Computed values

YPt2In (P6_3/mmc) (wavelength: 633, thickness: 10) was studied in PBEsol, for the best-conducting or the mean polarisation (remark: above a zero of ε1 at 2.78 eV that is too damped to count), where its energy of the lowest plasmon for the best-conducting or the mean polarisation equals 12.05 eV.
Within r2SCAN+rVV10, for the best-conducting or the mean polarisation, Hf4CNCl4 (P2/m) is found to have an energy of the lowest plasmon for the best-conducting or the mean polarisation of 22.19 eV.
ThPt2 (I4/mmm) was studied in r2SCAN, for the best-conducting or the mean polarisation, where its energy of the lowest plasmon for the best-conducting or the mean polarisation equals 1.02 eV.
Hf5Te4 (I4/m) was studied in r2SCAN+rVV10, for the best-conducting or the mean polarisation, where its energy of the lowest plasmon for the best-conducting or the mean polarisation equals 19.01 eV.
Within r2SCAN, for the best-conducting or the mean polarisation, CuGaAl (P4mm) (remark: above a zero of ε1 at 1.61 eV that is too damped to count) is found to have an energy of the lowest plasmon for the best-conducting or the mean polarisation of 15.08 eV.
KNb3O7 (I-4m2) was studied in r2SCAN, for the best-conducting or the mean polarisation, where its energy of the lowest plasmon for the best-conducting or the mean polarisation equals 1.97 eV.
ThCTe (C2/m) was studied in r2SCAN, for the best-conducting or the mean polarisation, where its energy of the lowest plasmon for the best-conducting or the mean polarisation equals 15.90 eV.
Within r2SCAN+rVV10, for the best-conducting or the mean polarisation, HfTe2Se (P2_1/m) is found to have an energy of the lowest plasmon for the best-conducting or the mean polarisation of 18.37 eV.